Calculated properties

KNb2O5 in #65 by DFT-r2SCAN → K_0 194 GPa